Q: What does PBE give for CsCl-type CoFe?
A: The largest atomic moment is 2.81 μB, the magnetisation is 2.29 T, the size of the spin polarisation at Fermi level is 58 % and the lead of parallel spins over the best other order is 153 meV per magnetic atom.
Experiment gives it an ordered moment of 2.9 μB (for Fe) and a saturation magnetisation of 2.433 T (wairauite).

Task: estimate the r2SCAN+U+rVV10 result for Mn2Rb3Cl7 (I4/mmm).
Answer: largest atomic moment 4.44 μB, magnetisation 0.00 T and lead of parallel spins over the best other order -36 meV per magnetic atom
As measured, Mn2Rb3Cl7 (I4/mmm) has an ordered moment of 4.2 μB (Sr3Ti2O7 type, for Mn, along c, grown from the melt, neutron diffraction).

Task: estimate the r2SCAN+U result for InCo4O8 (F-43m) (remark: the magnetic order is undecided).
Answer: largest atomic moment 1.25 μB, magnetisation 0.09 T and lead of parallel spins over the best other order 0.0 meV per magnetic atom

Q: What does r2SCAN give for MnGeN2 (I-42d)?
A: The largest atomic moment is 3.80 μB, the magnetisation is 0.00 T and the lead of parallel spins over the best other order is -299 meV per magnetic atom.
In the lab, MnGeN2 (phase not stated) shows an ordered moment of 4.8 μB (for Mn, 4.2 K).